Simulation summary

| Formula | Symmetry | System | Theory | Remark | Result |
|---|---|---|---|---|---|
| CeRuB₂ (1 0 0) surface | No. 62 | Ru-terminated, with 2 B beneath | DFT (r2SCAN) | - | outward relaxation of surface Ru atoms relative to the slab center -0.31 Å |
| SrAl₂O₄ | No. 4 | silicon-for-aluminum substitution, on the 2a site, fractional coordinates 0.22, 0.32, 0.71 | hybrid DFT (HSE06) | - | (+1/0) CTL above the VBM 5.87 eV; (+1/0) CTL below the CBM 0.08 eV; (0/−1) CTL above the VBM 5.91 eV; (0/−1) CTL below the CBM 0.04 eV |
| cubic diamond (C) | - | magnesium–germanium defect pair (Mg(C)–Ge(C)) | hybrid DFT (HSE06) | shallow levels aren't counted | upper limit of the stable charge-state range 1 e; minimum stable charge -2 e |
| BiCuPdS₃ (0 1 0) surface | No. 19 | BiCuPdS₃-terminated, with BiCuPdS₃, pattern: 1 of 2 that end so beneath | DFT (r2SCAN) | - | outward relaxation of surface Cu atoms relative to the slab center -0.39 Å; outward relaxation of surface Bi atoms relative to the slab center -0.27 Å; outward relaxation of surface Pd atoms relative to the slab center -0.19 Å |
| PbSnTe2 | R3m | Te vacancy, site 3a at 0 0 0.77, in the growth that favours it most | r2SCAN+rVV10 with HSE06 band edges | further charges may be stable | defect formation enthalpy with the Fermi energy at midgap 1.54 eV |
| LaSi₃N₅ (1 0 0) surface | No. 19 | terminated by La (out of La₂Si₆), with N (out of 3 N), N, 2 N (out of 3 N), N, LaSi₆ (out of La₂Si₆) and N beneath, from the bulk band edges | hybrid DFT (HSE06) | - | valence band maximum below the vacuum level 4.95 eV |
| zinc-blende MgS | - | zinc-for-magnesium substitution, under the most favorable growth conditions for the defect | r2SCAN with HSE06 band edges | - | defect formation enthalpy with the Fermi energy at midgap 0.14 eV |
| CuAu-ordered Ga2SbAs | P-4m2 | (112) surface, ending in Ga2SbAs over Ga2SbAs | r2SCAN+rVV10 | - | direction-averaged surface stress (tensile positive) 0.6 N/m |